Simulation summary

rhombohedral La₃N₂ (R3̄m, rhombohedral) was studied in rVV10, where its bulk modulus equals 55 GPa. hexagonal RbKNaSb (P6₃mc, hexagonal) was studied in DFT-LDA, where its bulk modulus equals 17 GPa. trigonal LaZrSbO₆ (P312, trigonal) was studied in MACE-MPA-0 (machine-learned potential), where its bulk modulus equals 120 GPa. monoclinic K₂Pb₂S₃ (C2/m, monoclinic) was studied in LC-ωPBE, where its bulk modulus equals 17 GPa.